According to RPBE//rev-vdW-DF2, the surface reaction Rh(CH$_2$CHCH$_2$)$_3$_ads → Rh(CH$_2$CHCH$_2$)$_2$_ads + CH$_2$CHCH$_2$_ads over Rh(100) (remark: a bond is so stretched that an adsorbate may be little more than its pieces; the path may not begin at the reactant's pose; it probably has a faster way to split; the saddle is mainly another motion than the bond's breaking) has a reaction barrier measured from the adsorbed reactant of 0.10 eV.
According to r²SCAN, the Sn$_\text{Hf}$–Ca$_\text{Hf}$ complex in monoclinic HfO$_2$ (P2$_1$/c, no. 14) (q = -2) has a net Bader charge of one oxygen atom located 3.1 Å from the center of the defect, for the higher-valued of 2 kinds of site there of -1.28 e, a net Bader charge of one hafnium atom located 3.1 Å from the centre of the defect of 2.64 e, an O Bader charge (mean of 2 atoms, 3.2 Å from defect centre) of -1.35 e, a net Bader charge of one oxygen atom located 3.6 Å from the centre of the defect of -1.34 e, a net Bader charge of one oxygen atom located 3.9 Å from the centre of the defect of -1.35 e and a net Bader charge of one oxygen atom located 4.0 Å from the centre of the defect of -1.35 e.
According to HSE06, an O vacancy in amorphous In-Ge oxide (In:Ge = 5:1) (mean over 10 sites with 4 In around the O site) (remark: a learned potential made the glass; not checked against measurements) has a lowest single-hop barrier, charge +2, vacancy moving of 0.54 eV.
According to HISS, Pb on Zn's site in zinc-blende ZnSe (F-43m) (net spin 1 μB at charge +1 and 0 μB at charge 0) (remark: this method missed its lab check) has a trap level E$_t$ − E$_v$ (+1/0) of 1.12 eV and a trap depth E$_c$ − E$_t$ (+1/0) of 1.75 eV.
According to DD-r2SCAN, Ru$_\text{In}$ in cubic In$_2$O$_3$ (In sublattice position coordinated by 6 O atoms, mean separation 2.18 Å, total spin magnetization 2 μB (charge state +1), 1 μB (charge state 0)) (remark: the carrier changes its orbital on the way; a real capture probably passes through an excited state; the host also self-traps holes; such barriers missed their lab check, and real ones can be far lower) has a hole capture barrier from Marcus theory (initial charge state 0) of 1.51 eV.
According to DD-RSH-CAM, Ti$_\text{Cd}$ in ordered Mg$_{0.75}$Cd$_{0.25}$Te (P-43m, no. 215) (atomically ordered alloy) (remark: this method missed its lab check) has a highest stable charge q of 1 e and a lowest stable charge state of 0.00 e.
According to binary-encounter-Bethe (BEB) theory on G0W0 levels//ωB97X-D3(BJ), gaseous BCpMe2 (name: (cyclopentadienyl)dimethylborane) (remark: not checked against measurements) has a total ionization cross section at an incident electron energy of 10 eV of 0.319 Å², a total ionization cross section at an incident electron energy of 12 eV of 1.09 Å², a total ionization cross section at an incident electron energy of 15 eV of 3.26 Å², a total ionization cross section at an incident electron energy of 20 eV of 7.96 Å², a total ionization cross section at an incident electron energy of 30 eV of 14.7 Å² and a total ionization cross section at an incident electron energy of 50 eV of 20.0 Å².
According to HSE06+D3(BJ), the W_Hf defect near the amorphous HfO$_2$/1L WS$_2$ interface (d = 2.8 Å from interface 1 into a-HfO$_2$, local coordination 6 × O) (remark: one site in one model) has a total spin magnetisation in charge state +2 of 0.00 μB, a nearest-neighbor distance of the W atom, to O, charge state +2 of 1.763 Å and a q$_{IAO}$(W), charge state +2 of 2.01 e.
According to DD-r2SCAN, Ti$_\text{Mo}$ in molybdenite (MoS$_2$) (P6$_3$/mmc, no. 194) (spin state with total moment 0 μB for defect charge 0 and 1 μB for defect charge -1) (remark: from an extrapolated curve; such barriers missed their lab check, and real ones can be far lower) has a hole capture barrier E$_b$ (classical, CCD, initial charge state q = -1) of 1.52 eV.
At the r2SCAN+rVV10 level, Al$_\text{i}$ in monoclinic As$_2$Se$_3$ shows a net atomic charge of Al from Bader analysis, defect charge state -1 of 2.10 e.
At the r2SCAN on HSE06 geometries level, Pt$_\text{Ge}$ in argutite (GeO$_2$) (charge +1, spin 1/2, about D2h symmetry, nucleus: Ge with 6 O at 1.85 to 1.92 Å, 2.94 Å from the atom with the most spin, mean of 2 alike) shows a N↑ − N↓ in the atom's Voronoi cell of -0.002 electrons.
According to optB86b-vdW on r2SCAN geometries, Pt on C's site in MoC (P-6m2) (remark: not checked against measurements) has a Pt impurity formation energy, referenced to bulk Pt and diamond of 6.93 eV.
According to rev-vdW-DF2//r2SCAN+rVV10, the reaction La* + 3 F* + PEt3(g) → La vacancy + LaF3(PEt3)(g) at a top La atom (originally bonded to 9 F) on LaF$_3$ (0001) surface (1.33 nm² surface cell) (remark: not checked against measurements) has an overall energy of reaction per atom etched of 4.41 eV.
According to LC-ωPBE-D3(BJ)/SMD//B3LYP-D4, the cleavage of the Si–O bond by H$_3$PO$_4$ in water for the Si(OSiH$_3$)F$_2$-OSiH$_3$ cluster model of SiO$_2$ (4 extra explicit H2O, [etchant] = 1 M, associative pathway) (remark: this method missed its lab check) has a Gibbs free energy barrier at 25 °C (largest rise from the reactants or any preceding minimum) of 55.5 kJ mol⁻¹ and a log10 of the per-bond transition state theory rate in s⁻¹ at 25 °C in 1 M etchant of 3.1.
At the ωB97X-D3(BJ) level, the gas-phase protolysis YCl3 + HN(CH3)2 → Y(N(CH3)2)Cl2 + HCl shows a Δ$_r$S(298 K, 1 bar) of -14.7 J/(mol K) and a ΔZPVE from reactants to products of -14.6 kJ mol⁻¹.
According to PBEsol ΔSCF on r2SCAN+rVV10 geometries, a C atom (bonded to H and 2 C; one of 2 alike) of intact adsorbed CoCp2 on clean (0001) surface of cobalt (adsorbate coverage of 1.19 per nm²) (remark: not checked against measurements; partly dissociated, with a bond stretched by over 18%; at best metastable, as a reacted form is lower) has a shift in C 1s core ionisation energy (binding energy plus adsorbate-free surface work function) relative to carbon attached to 4 H in CH$_4$ gas of -1.64 eV.
According to r2SCAN+rVV10, the band of the antisymmetric C-H stretch of CH2 bonded to two C (2 modes per cell) at the reacting site after the step Ru(EtCp)2 → C14H17Ru* + H* (Ru(EtCp)2 dissociates at a C-H bond of an ethyl's CH3) on clean (111) surface of iridium (cell area 1.0 nm²) (remark: such values missed their lab check in r2SCAN+rVV10; the product may have lower forms) has an ω$_{harm}$ (intensity-weighted mean) of 3007 cm-1, a band position with Morse anharmonic correction of 2872 cm-1 and a harmonic wavenumber with deuterium substituted for hydrogen of 2227 cm-1.
According to r2SCAN+rVV10, the band of the antisymmetric Si-H stretch of SiH2 bonded to C and Ge (one mode per cell) at the reacting site after the step SiH3CH3(g) → SiH2CH3* + H* (at neighbouring atoms of two dimers in one row (bare Ge and bare Ge)) on clean Si(001)-2×1 (2.4 nm² cell) (remark: not checked against measurements; the product may have lower forms) has an IR intensity per cell with the field normal to the surface of 3.8 km/mol.
According to PBEsol, diffusion of interstitial Al in MgO (Fm-3m, no. 225) (path: the lowest for long-range travel, charge +1) (remark: not checked against measurements) has a lowest principal component of the activation elastic dipole tensor, transition state minus the orientation average of the ground state (positive if the crystal expands) of -7.8 eV, an intermediate principal value of the saddle-point elastic dipole tensor relative to the orientation-averaged ground state (positive = expansive) of 1.6 eV and a max. principal value of the migration dipole tensor, transition state minus orientational average of the ground state (> 0 for expansion) of 15.4 eV.
At the HSE06 level, a V_N–2H complex near the Si$_3$N$_4$/Si(001) interface (0.3 Å into the a-Si$_3$N$_4$ from interface 1) (remark: one site in one model) shows a total spin magnetisation in charge state +1 of 0.00 μB.
According to PBEsol, polar Pca2₁ HfO$_2$ containing La on 6.25% of cation sites together with compensating O-site vacancies on 1.56% of O sites (uniform switching with polar-spacer interchange, (001) film, ε$_{biax}$ = 0%, one quasirandom Hf$_{30}$La$_2$O$_{63}$ cell) (remark: the same calculation in r2SCAN+rVV10 missed its lab check; real films switch at far lower fields) has a forward intrinsic coercive field (maximum-slope estimate from the switching path) of 18.0 MV/cm and an ideal coercive field from the steepest point of the switching energy profile, backward of 7.9 MV/cm.
According to RPBE, a twofold-coordinated O with a dangling bond (bonded to two Hf) near the a-HfO$_2$/monolayer-MoS$_2$ interface (1.2 Å into the amorphous HfO2 from interface 1, total charge 0, reaction: O-H → bare O + H on a nearby anion) (remark: one path at one site in one model; not checked against measurements) has an E$_a$ (forward) of 0.74 eV.
At the RPBE level, diffusion of the pair of substitutional S and a vacancy on Ni sites along the Σ9 (221)[1-10] symmetric tilt grain boundary in CsCl-type NiAl (remark: not checked against measurements; a path might leave an antisite behind; a lower path may exist) shows an activation energy for migration along [1-10] of 1.82 eV, an activation energy for migration along [11-4] of 2.27 eV, an excess migration barrier over bulk for the easiest direction of -0.66 eV and a migration barrier in the easiest direction minus the bulk's, plus the segregation energy of -1.86 eV.
At the r²SCAN level, the H$_\text{i}$–Mg$_\text{B}$ complex in cubic BN (q = -2) shows a B Bader charge (mean of 3 atoms, 3.2 Å from defect centre) of 2.20 e and a net Bader charge of one nitrogen atom located 3.6 Å from the centre of the defect of -2.16 e.